DFT results

We ran PBEsol (partly with r²SCAN force constants) + T-matrix and Boltzmann transport on molybdenum on the silicon site in 3C-SiC (charge +2, no free-carrier scattering, 1e20 defects/cm³) (remark: the same calculation in r2SCAN missed its lab check on dopants that give free carriers; the defect's scattering is probably a little low; may not be converged in the phonon mesh; from a small supercell, whose images affect the defect strongly) and found that its lattice thermal conductivity at 200 K is 255 W/(m K), its lattice thermal conductivity at 400 K is 145 W/(m K) and its lattice thermal conductivity at 600 K is 105 W/(m K).